Calculated properties

O at the Σ5 (001) twist grain boundary in fcc Rh, one solute per 0.72 nm² of boundary area by RPBE (remark: the same calculation in r2SCAN missed its lab check) -> segregation energy at the most stable site, relative to an interstitial site in bulk Rh (negative = favorable segregation) -1.03 eV